Calculated properties

## Zr3NbN4 (#12)
r2SCAN results
shear modulus: 151 GPa
Young's modulus: 382 GPa

## Ag3In8Ga (I4/mmm)
r2SCAN, from the optical spectrum results
plasma energy of the free electrons: 6.68 eV

## Na7LuSeS (#156)
r2SCAN results
bulk modulus: 14 GPa

## Lu3As2Se (#71), (105)-oriented surface
r2SCAN results
work function: 3.07 eV